First-principles data

Crystal  Case  Method  Remark  Result
α-cristobalite SiO2(101) slab bearing 4.9 single silanols (≡Si-OH) per square nanometer of surface  band of the O-H stretch of hydrogen-bonded OH bonded to Hf and Si (mixed with the O-H stretch of hydrogen-bonded OH bonded to Si; one mode per cell) at the reacting site after the step O-HfI3* + H2O → O-HfI2(OH)* + HI (earlier: HfI4 binds at O-H and loses I as HI), computational cell 1.6 nm² in area  PBEsol  the product may have lower forms  mean length of the bonds involved in the stretch 1.011 Å
(0001) face of beta-Si3N4 carrying 6.0 NH2 sites and 6.0 NH sites per nm²  band of the antisymmetric N-H stretch of weakly hydrogen-bonded NH2 bonded to Si (4 modes per cell) at the reacting site before the step N-H* + HfCl4 → N-HfCl3* + HCl, computational cell 1.5 nm² in area  PBEsol  -  mean length of the bonds involved in the stretch 1.023 Å
bare Ru(0001)  band of the Ta-N stretch of N bonded to two C and Ta (2 modes per cell) at the reacting site after the step Ta(NMe2)5 → Ta(NMe2)4* + NMe2*, 1.0 nm² cell  PBEsol  another conformer than in r2SCAN+rVV10; the product may have lower forms  mean length of the bonds involved in the stretch 2.079 Å
bare molybdenum (110) substrate  band of the antisymmetric C-H stretch of CH3 bonded to three Mo (one mode per cell) at the reacting site after the step Pt(MeCp)Me3 → Pt(MeCp)Me2* + Me*, computational cell 1.1 nm² in area  PBEsol  other bonds also changed, which the equation doesn't show; the product may have lower forms  mean length of the bonds involved in the stretch 1.144 Å
amorphous InGaZnO4 with 6.9 OH/nm²  band of the antisymmetric Si-H stretch of SiH2 bonded to two O (one mode per cell) at the reacting site after the step O-SiH2(NEt2)* + H2O → O-SiH2(OH)* + HNEt2 (earlier: SiH2(NEt2)2 binds at O-H and loses NEt2 as HNEt2), computational cell 1.2 nm² in area  PBEsol  one small patch, and a learned potential made the glass; the product may have lower forms  mean length of the bonds involved in the stretch 1.515 Å
(2×1) reconstruction of clean Ge(001)  band of the symmetric C-H stretch of CH3 bonded to Si (one mode per cell) at the reacting site after the step SiH3CH3(g) → SiH2CH3* + H* (at the two atoms of one dimer (bare Ge and bare Ge)), computational cell 2.6 nm² in area  rev-vdW-DF2  the product may have lower forms  mean length of the bonds involved in the stretch 1.103 Å
Si(100)-(2×1), with one NH2 and one H on each dimer, and every NH2 on the same side of the row  band of the symmetric N-H stretch of NH2 bonded to Si (2 modes per cell) at the reacting site before the step N-H* + Hf(NEtMe)4 → N-Hf(NEtMe)3* + HNEtMe, 1.2 nm² cell  PBEsol  -  mean length of the bonds involved in the stretch 1.024 Å
bare aluminum (111) substrate  band of the C-C stretch of CH2 bonded to C and Ru (mixed with the C-C stretch of CH3 bonded to C; one mode per cell) at the reacting site after the step Ru(dmbd)(CO)3 → Ru(dmbd)(CO)2* + CO* (dmbd = 2,3-dimethylbutadiene), computational cell 1.1 nm² in area  r2SCAN+rVV10  the product may have lower forms  mean length of the bonds involved in the stretch 1.430 Å; bond-projected interatomic force constant in Cartesian coordinates 28.0 eV/Å²; relative contribution of the named vibration to the band 49 %